Simulation summary

With SevenNet-0 (machine-learned potential), we obtain for Ca<sub>4</sub>La<sub>2</sub>As<sub>3</sub>O<sub>2</sub> in I4/mmm a compression modulus of 59 GPa. With r2SCAN, we obtain for a neutral mercury monovacancy (VHg) in CdHgGeSe<sub>4</sub> in I-4 (35-atom cell) a mean radial displacement of the defect's first coordination shell (positive outward) of -0.539 angstrom and a displacement d<sub>max</sub> of the most displaced host atom of 0.642 angstrom.